| Compound | Symmetry | Theory | Result |
|---|---|---|---|
| trigonal WAs<sub>2</sub>Te<sub>2</sub> | No. 156 | r²SCAN, of the electrons alone, at long wavelengths | optical anisotropy Δn 1.205; optical refractive index 3.590 |
| RbGeCl3 | P21/m | HSE06, of the electrons alone, at long wavelengths | optical anisotropy Δn 0.095; optical refractive index 1.635 |
| LiZnI7 | P1 | r²SCAN, of the electrons alone, at long wavelengths | optical anisotropy Δn 1.199 |
| hexagonal Ba<sub>2</sub>B<sub>3</sub>S<sub>6</sub>Br | No. 174 | HSE06, of the electrons alone, at long wavelengths | optical anisotropy Δn 0.302; optical refractive index 1.843 |
| cubic perovskite CsCaF3 | Pm-3m | HSE06, of the electrons alone, at long wavelengths | optical anisotropy Δn 0.000; optical refractive index 1.480 |
| hexagonal magnesium boronitride | No. 187 | r²SCAN, of the electrons alone | optical anisotropy Δn 0.223; optical refractive index 1.958 |
| orthorhombic Ra<sub>2</sub>PbF<sub>6</sub> | No. 44 | HSE06, of the electrons alone, at long wavelengths | optical anisotropy Δn 0.006; optical refractive index 1.561 |
| tetragonal ordered NbPtGa<sub>0.5</sub>Al<sub>0.5</sub> | No. 115 | HSE06, of the electrons alone, at long wavelengths | optical anisotropy Δn 0.013; optical refractive index 4.590 |
| orthorhombic CuC<sub>4</sub>N<sub>3</sub> | No. 46 | r²SCAN, of the electrons alone | optical anisotropy Δn 0.541; optical refractive index 2.016 |
| CsPbCl2F | Amm2 | r²SCAN, of the electrons alone, at long wavelengths | optical anisotropy Δn 0.251; optical refractive index 1.834 |
| hexagonal GaTe | P63/mmc | r²SCAN, of the electrons alone, at long wavelengths | optical anisotropy Δn 0.413; optical refractive index 2.900 |
| rhombohedral Bi<sub>2</sub>ZrB<sub>2</sub>O<sub>8</sub> | No. 166 | r²SCAN, of the electrons alone, at long wavelengths | optical anisotropy Δn 0.117; optical refractive index 2.430 |